Simulation summary

| Formula | Case | Method | Remark | Result |
|---|---|---|---|---|
| interstitial H in a stack of amorphous HfO2 between TaN(001) electrodes | 7.7 Å from the electrode's outer plane at interface 1, in the amorphous HfO2, 8.0×10¹³ per cm² | r²SCAN | one site in one model | ΔN_Bader of the electrode due to the defect (positive for electrons gained) -0.06; Bader charge of the H atom -0.52 e; H–Hf bond length, the shortest bond of the H atom 1.93 Å |
| interstitial N in a stack of orthorhombic Hf0.5Zr0.5O2 between TiN(111) electrodes with 5.6 more O per nm² | d = 1.4 Å from the electrode's outermost plane, interface 2, 6.3×10¹³ cm^-2 | HSE06 | one site in one model; the defect moves or rebonds away from this site; run without spin | ΔN_Bader of the electrode due to the defect (positive for electrons gained) -1.05; Bader charge of the N atom -1.77 e |